DFT results

| Compound | Symmetry | System | Functional | Result |
|---|---|---|---|---|
| GaRhFeZr | #216 | - | SCAN | volume 14.5 Å³ per atom |
| FrKI2 | R-3m | +3% biaxial strain in the (0001) plane, other dimensions held | DFT (r2SCAN) | static dielectric constant 5.9 |